DFT results

LaAu5 in P4/mmm / r2SCAN-L / formation energy -0.36 eV/atom
YSH in P6_3/mmc, hexagonal, (11-20) biaxial strain, ε = -1% / PET-OMat-S (machine-learned potential) / lowest optical phonon at the zone centre (negative if imaginary) 124.1 cm⁻¹
CaFe2HfO6 in R3, rhombohedral / HSE (remark: not the ground state) / theoretical band gap 2.86 eV
Nb3Co2Mg3 in P-62m, hexagonal / PET-OMat-S (machine-learned potential) / bulk modulus 120 GPa
epsilon-FeSi in P213 / r²SCAN / volume 10.7 Å³/atom
TiNb2Mn3 in P4/mmm, tetragonal / GGA-PBEsol / net magnetic moment 0.04 μB/atom
Na3LiSr2Se4 in Cm, monoclinic / RS-DDH / theoretical band gap 4.09 eV
SnTiSiGeO7 in P1 / TASK / hole mass (harmonic mean over directions) 1.733 m_e
Pd6GeSi2 in P-6, hexagonal / BEEF-vdW / formation energy -0.60 eV/atom
InGa2N3 in P3m1, trigonal / r²SCAN / formation energy -0.39 eV/atom
LiYBr4 in C2/m / PET-MAD-S 1.6+D3(BJ) (machine-learned potential) / formation energy -2.19 eV/atom
Hf2Pt2GaSb in I-42d, tetragonal / r²SCAN / density 12.73 g/cm³ / mean distance to the nearest neighbour 2.670 Å / lattice constant a 6.261 Å / lattice constant c 12.49 Å / mean distance from the Ga site to its 4 nearest neighbours 2.691 Å
Hf2InN in P63/mmc / GGA-PBEsol / volume 16.4 Å³/atom
Al2Cl2IBr3 in P1, triclinic / r2SCAN+D3(BJ) / hole mass (harmonic mean over directions) 1.320 m_e / highest zone-centre vibration of the computed cell 396.1 cm⁻¹ / energy of mixing from AlClBr2 and AlClI2 in the P1 structure 5.871 meV/atom
CuInSn in P6_3mc, hexagonal / DFT-LDA / formation energy 0.11 eV/atom
Al2PAsO8 in Cmmm, orthorhombic / r²SCAN / lowest optical phonon at the zone centre (negative if imaginary) 192.3 cm⁻¹
MgBi2ZrO6 in R-3, rhombohedral / MACE-MPA-0 (machine-learned potential) / formation energy -2.25 eV/atom
CaZnGa2 in R-3m, rhombohedral / GGA-PBEsol / formation energy -0.34 eV/atom
Al2Ga2PAs3 in Pmm2 / r2SCAN+SOC / formation energy -0.56 eV/atom
Cs2Sr2PBi in P4mm, tetragonal, (100) biaxial strain, ε = +3% / mBEEF / volume 47.4 Å³/atom
GeSi4C5 in I-4, tetragonal / r²SCAN / theoretical smallest direct gap 2.435 eV
Au2AgGa in P4/mmm, tetragonal / r²SCAN / density 13.66 g/cm³ / mean distance to the nearest neighbour 2.810 Å / lattice constant a 3.501 Å / lattice constant c 5.672 Å / mean distance from the Au site to its 13 nearest neighbours 3.000 Å
NaSrAs in F-43m / GGA-PBEsol / bulk modulus 32 GPa
Ba3In2O6 in I4/mmm, +2% biaxial strain in the (110) plane / M08-SO / theoretical smallest direct gap 5.058 eV